{"formula": "C17H16N2", "sg": "P-1, #2", "xc": "r²SCAN+rVV10", "elastic constant (C44) [GPa]": 3.1, "elastic constant (C55) [GPa]": 9.1, "elastic constant (C66) [GPa]": 4.3, "elastic constant (C14) [GPa]": 0.9, "elastic constant (C15) [GPa]": 2.5, "elastic constant (C16) [GPa]": 0.5}